DLPNO-CCSD(T)/CBS//B3LYP-D4 plus ωB97M-V/SMD solvation with no outer waters predicts that the ligand substitution [Zn(H2O)6]²⁺ + H3SiO4⁻ ⇄ [Zn(H3SiO4)(H2O)5]⁺ + H2O in aqueous medium (ligand, in any protonation state: silicate) (remark: the same calculation in ωB97M-V/SMD missed its lab check; the method's mean absolute error on like measurements is 9.5 log units) has a log10 of the stability constant at 25 °C of 9.6.
ωB97M-V//ωB97X-D3(BJ) gives removal of one neutral chlorine atom from gaseous FeCl(CO)⁻ to leave Fe(CO)⁻ (remark: not checked against measurements; spin-contaminated) a D(0 K) of 5.43 eV.
scalar-relativistic CCSD(T) gives the sulfur–barium neutral-atom pair in isolation (lowest electronic state found, relative to the separate atoms) (remark: not checked against measurements) an interaction energy ΔE_int at 0.9 Å of 247.3 eV, an interaction energy ΔE_int at 1 Å of 170.0 eV, an interaction energy ΔE_int at 1.1 Å of 117.3 eV, an interaction energy ΔE_int at 1.2 Å of 80.19 eV, an interaction energy ΔE_int at 1.3 Å of 53.68 eV and an interaction energy ΔE_int at 1.4 Å of 35.25 eV.
harmonic transition-state theory on RPBE//rev-vdW-DF2 predicts that I loss from SiIN(C(CH3)(NCH(CH3)2))(CH(CH3)2)* to give SiN(C(CH3)(NCH(CH3)2))(CH(CH3)2)* + I* on CoSi(100) (Co/Si-terminated) has a log10 k_f(200 °C) in s⁻¹ of 12.9, a log10 k_f(300 °C) in s⁻¹ of 13.0, a log10 k_f(400 °C) in s⁻¹ of 13.0 and a log10 of the site-normalized backward rate constant in s⁻¹ at unit coverages, 300 °C of 10.5.
rev-vdW-DF2 with HSE06 band edges predicts that Mg on Hf's site in HfO2 (space group P42/nmc) (with the pure elements as reservoirs) (remark: not checked against measurements) has a formation energy for E_F in the middle of the band gap of 3.11 eV and a lowest-formation-energy charge state at midgap of -2 e.
optB88-vdW//rev-vdW-DF2 predicts that surface decomposition of CO2* to CO* + O* on the Al termination of θ-CuAl2(001) (remark: not checked against measurements) has a Δ_rE for separately adsorbed species of -0.83 eV.
transition-state theory on optB88-vdW//r²SCAN+rVV10 (no better than guessing on published processes) predicts that the initial uptake of RuO4 after the inhibitor CF3COOH (100 Pa; a full layer wherever it stays) on bare TiN(100) substrate compared with an amorphous Si3N4 substrate exposing 4.3 NH2 and 4.3 NH sites per nm² (precursor at 10 Pa) (remark: r2SCAN+rVV10 missed its lab check on sticking probabilities; first steps on ideal surfaces, not a film's selectivity; one patch of a glass that a learned potential made; the limits are for a further step that takes 1 s or no time; the slab has a lower form; this approach missed its lab check on selectivity; uptake on Si3N4 is rough; uptake on TiN(100) is rough) has a log₁₀ of uptake rate on TiN(100) over Si3N4 (lower limit, 350 °C) of 7.9 and an upper bound on log10(r_TiN(100)/r_Si3N4) at 350 °C of 9.3.
r2SCAN meta-GGA predicts that a Ga atom (with a share of the trapped electrons; neighbours O at 1.85, 1.87 and 1.93 Å; nearest metal Ga at 2.38 Å; 4.27 Å from the defect) at interstitial H (charge -1; as a hydroxyl; nearest metals Ga at 2.2 Å, Ga at 2.4 Å, Zn at 2.4 Å, Zn at 2.6 Å and Zn at 2.7 Å) in non-crystalline Ga-Zn oxide of metal composition Ga:Zn = 1:1 (remark: such values missed their lab check; a learned potential made the glass; metals trap two of the electrons, and in HSE06 such forms are almost never as stable as charge +1; includes a lasting rearrangement of the glass) has a ⁷¹Ga quadrupole coupling C_Q (eQV_zz/h) of -25.9 MHz and an EFG asymmetry parameter η of 0.27.
DFT (PBEsol) gives a coherently strained Ir film on clean Ti-terminated TiN(111) (remark: the same calculation in r2SCAN+rVV10 missed its lab check on wetting; the slab's magnetism may be an artefact) a formation energy per atom of monolayer 1 relative to the unstrained bulk metal (negative = wetting) of -0.64 eV, a ΔE_f (ML 2) per atom vs. unstrained bulk metal of 1.16 eV, a ΔE_f (ML 3) per atom vs. unstrained bulk metal of 0.40 eV, a surface energy change Δγ at 1 ML, with the film metal referenced to its bulk of -1.33 J/m² and an E_b per atom at 1 ML vs. free atoms (positive = bound) of 9.02 eV.
rev-vdW-DF2 predicts that one Ti atom replacing one Si atom 3.1 Å under the Si-terminated (111) face of TiSi2 in the C54 structure (axes a < b < c) (remark: the clean surface is partly reconstructed) has a Ti height above the topmost atoms of the clean surface of -3.05 Å, a Ti displacement from the ideal lattice site of 0.14 Å, a nearest-neighbor Ti–Si distance of 2.62 Å, a distance between Ti and its nearest Ti neighbour of 2.68 Å, an AIM atomic charge q_Ti of 0.92 e and a largest atomic displacement in the host lattice of 0.22 Å.
ωB97X-D3(BJ) gives gaseous EtOH (name: ethanol) a Hirshfeld group charge of CH3 of 0.02 e, a Hirshfeld group charge of CH2 of 0.06 e and a Hirshfeld group charge of OH of -0.07 e.
PBE0-D3(BJ)//ωB97X-D3(BJ) gives the gas-phase dissociation Rh(OH) → Rh + OH (remark: not checked against measurements; a ground state's spin is unsure; an atom's spin-orbit lowering may be too small) a bond cleavage energy at 0 K of 2.92 eV.
r²SCAN+rVV10 gives lead-doped HfO2 in the polar Pca2_1 phase, Pb on 6.25% of cation sites with compensating V_O on 3.12% of O sites (stress-free, one quasi-random Hf30Pb2O62 cell, uniform polarization reversal with oxygen crossing the cation planes, through Pbcm) an average relative displacement of anions and cations on polarization reversal of 0.662 Å and a mean effective charge of an anion over its switching displacement of -2.10 e.
optB88-vdW//rev-vdW-DF2 predicts that C6H6(ads) on Mo3Si(110) with Si termination (remark: the same calculation in rev-vdW-DF2 missed its lab check on binding energies) has a harmonic free energy of adsorption at 10 Pa and 200 °C of 0.49 eV, a harmonic free energy of adsorption at 10 Pa and 300 °C of 0.71 eV and a harmonic free energy of adsorption at 10 Pa and 400 °C of 0.92 eV.
HSE06 on r²SCAN geometries gives a Ga atom (bonded to 4 O; to 5 O without the defect; 2.29 Å from the defect) at an O vacancy holding one H (charge +1; as H on metal; the missing O was bonded to 2 In, 1 Ga and 1 Zn; nearest metals In at 2.1 Å, In at 2.3 Å, Ga at 2.3 Å, Zn at 3.0 Å and Zn at 3.4 Å) in In-Ga-Zn oxide (amorphous, 2:1:3 metal atomic ratio) (remark: such values missed their lab check; a learned potential made the glass) a ⁷¹Ga quadrupole coupling C_Q (eQV_zz/h) of 25.3 MHz.
PBE0-D3(BJ)//ωB97X-D3(BJ) predicts that the gas-phase dissociative ionization e⁻ + InBr3(CO) → InBr2(CO)⁺ + Br + 2 e⁻ (remark: not checked against measurements) has a thermochemical threshold at 0 K of 10.69 eV.
r2SCAN meta-GGA predicts that wurtzite-type AlN with calcium substituted on 8.33% and titanium on 8.33% of the cation sites ((0001) film at +1% biaxial strain, one quasi-random Al40Ca4Ti4N48 cell) (remark: not checked against measurements) has a κ_⊥ (static, perpendicular to c, fixed strain) of 9.22 and a static dielectric tensor component ε_33 at fixed strain of 11.62.
r²SCAN with spin–orbit coupling + Boltzmann transport with a constant relaxation time gives Heusler Pd2HfAl (r2SCAN structure) (remark: the same calculation in r2SCAN missed its lab check on Hall coefficients for a constant mean free path; the lattice has imaginary phonons at 295 K in one or more functionals) a normal Hall coefficient at 295 K (low field, negative for n-type conduction) of 0.000 ×10⁻¹⁰ m³/C.
rev-vdW-DF2 predicts that butanal adsorbed on bare θ-TaN(0001), ending in Ta (coverage 1.12 per nm², intact) (remark: the surface is metastable, as it has a lower form) has a shortest bond length between an O atom of the adsorbate and an Ta atom of the surface of 2.12 Å.
transition-state theory on PBEsol with r²SCAN+rVV10's prefactor gives a single Co adatom on Cu(111) under 1.5% of biaxial compression (remark: not checked against measurements; only a scale, as the barrier is under 3 kT) a rate constant k_hop(25 °C) per path, easiest direction of 4.6e+11 s⁻¹, a rate constant k_hop(100 °C) per path, easiest direction of 6.2e+11 s⁻¹, a rate constant k_hop(250 °C) per path, easiest direction of 8.7e+11 s⁻¹ and a rate constant k_hop(400 °C) per path, easiest direction of 1e+12 s⁻¹.
optB88-vdW//rev-vdW-DF2 predicts that the reaction Ta(CH3)3Cl2(g) + Si2Cl6(g) + 11/2 H2(g) → TaSi2(s) + 3 CH4(g) + 8 HCl(g) (remark: this method missed its lab check, putting depositions too far uphill) has a reaction energy from total electronic energies of 2.92 eV, a reaction free energy at 200 °C with each gas at 1 bar of 0.97 eV, a reaction free energy at 300 °C with each gas at 1 bar of 0.52 eV and a reaction free energy at 400 °C with each gas at 1 bar of 0.09 eV.
ωB97M-V//r²SCAN+rVV10 predicts that the reaction NH2* + HCOOH → O2CH* + NH3 (surface group's replacement) on β-Si3N4(10-10) with 4.5 NH2 and 4.5 NH per nm² (1.32 nm² cell) (remark: not checked against measurements; a barrierless path may exist) has a barrier height referenced to the adsorbed state of 0.92 eV, an apparent barrier referenced to separated reactants of 0.11 eV and a reverse barrier from the adsorbed products of 1.06 eV.
a collision-limit estimate on CCSD(T)//PBE0-D3(BJ) predicts that the gas-phase reaction InCl2(NEt2) → InCl2 + NEt2 (remark: not checked against measurements) has an upper limit of log10 k∞ (k∞ in s⁻¹) at 200 °C of -7.2, an upper limit of log10 k∞ (k∞ in s⁻¹) at 300 °C of -2.6 and an upper limit of log10 k∞ (k∞ in s⁻¹) at 400 °C of 0.7.
ωB97X-D3(BJ) predicts that gaseous GaH3(NCMe) (name: (acetonitrile)trihydridogallium) has a center-to-ligand Ga-H separation of 1.575 Å, a r(Ga-N) of 2.173 Å, a θ_H-Ga-H of 118 deg, a smallest hydrogen–gallium–nitrogen angle of 97 deg and a ∠(H–Ga–N)_max of 98 deg.
LAK on r²SCAN geometries gives GaN (P63mc) with Mg on 6.25% of the Ga sites (2.7×10²¹ cm⁻³) (periodic array of neutral dopants, at the undoped r2SCAN lattice, no spin-orbit coupling) (remark: not checked against measurements) a CBM weight on Mg of 0.4 % and a minority-spin CBM minus majority-spin CBM of 0.016 eV.
r²SCAN ΔSCF on r²SCAN+rVV10 geometries gives a C atom (in C6H15HfO3; bonded to 2 H, O and C; one of 3 alike) of the adsorbed product of the step O-H* + Hf(OEt)4 → O-Hf(OEt)3* + EtOH on α-cristobalite SiO2(101) with 4.9 Q³ silanols/nm² (coverage 0.61 per nm²) (remark: not checked against measurements; the product may have lower forms) a core-level C 1s binding-energy shift (relative to C bonded to 2 H, O and C in gaseous Hf(OEt)4) of -0.08 eV, an initial-state part of the C 1s shift (relative to C bonded to 2 H, O and C in gaseous Hf(OEt)4) of 0.46 eV and a final-state (screening) part of the C 1s shift (relative to C bonded to 2 H, O and C in gaseous Hf(OEt)4) of -0.54 eV.
r²SCAN (VASP) predicts that Mg_Al at the (0001) I1 stacking fault in AlN (space group No. 186) (charge -1, relative to its site in the bulk on the polar fault's lower-energy side) (remark: not checked against measurements; uncertain by about 0.01 eV from the potential step across the fault) has an E_site (cubic stacking, 1.0 Å from the fault midplane toward the anion face) of 0.196 eV, a site energy ΔE in a hexagonal (h) stacking environment, 1.6 Å from the centre of the planar defect towards the cation-terminated face of 0.077 eV, a relative energy of the site in a hexagonally stacked layer 3.5 Å from the fault centre towards the anion-terminated face of 0.306 eV, a site energy ΔE in a hexagonal (h) stacking environment, 4.0 Å from the centre of the planar defect towards the cation-terminated face of -0.005 eV and a site energy ΔE in a hexagonal (h) stacking environment, 11.5 Å from the centre of the planar defect towards the cation-terminated face of -0.002 eV.
optB88-vdW//rev-vdW-DF2 gives the elementary step *SiI2OC(CH3)(CHC(CH3)(O)) → *acac + *SiI2 over RuSi(110) (CsCl-type, Ru/Si-terminated) (acac: acetylacetonate) (remark: not checked against measurements) a Δ_rE for separately adsorbed species of 0.73 eV.
ωB97X-D3(BJ) predicts that an intermediate of the gas-phase ligand exchange MoO2I2 + AlH3 → MoH(O)2I + AlH2I (singlet, with both the old and the new bonds) has an entropy relative to the separated reactants at 298 K and 1 bar of -143.2 J/(mol K), a Mo–Al distance for the extra bond between the two reactants of 3.15 Å, a bond order (Mayer) of the additional Mo···Al bonding interaction between the reactants of 0.22 and a Σq_Hirshfeld (atoms of reactant 1) of 0.04 e.
r²SCAN+rVV10 gives Si(nPr)(OMe)3 adsorbed on TiN(111), with a full layer of O in the places of the next N (coverage 0.68 per nm², intact) (remark: an idealized termination; a bond of the surface opens) an energy cost of deforming the surface to its adsorbed geometry of 1.62 eV, an E(adsorbate in adsorbed geometry) − E(relaxed free adsorbate) of 0.40 eV, an interaction energy of adsorbate and substrate frozen in their adsorbed geometries of -3.64 eV and a ΔE_c,nl on adsorption (nonlocal dispersion term) of -0.53 eV.
optB88-vdW//rev-vdW-DF2 gives NH2CH2CH2NH* dissociation to NH2CH2CH2N* + H* on the NiAl(110) surface exposing both Al and Ni (remark: the same calculation in rev-vdW-DF2 missed its lab check) a forward activation barrier from the adsorbed reactant of 1.00 eV.
rev-vdW-DF2 predicts that subsurface hydrogen occupying an interstitial position in Al-terminated Al3Ta(110) (the most weakly bound atom of an adsorbed layer of 10.0 H atoms/nm² (7 per cell), with the others left on the surface, most stable site 2.15 to 5 Å deep) has a H vib. freq. (fixed host, min. of 3 modes) of 500 1/cm, a ν_mid(H) (middle of 3 modes, fixed host) of 577 1/cm and a H local vibrational mode (LVM) frequency, highest of three, host frozen of 1644 1/cm.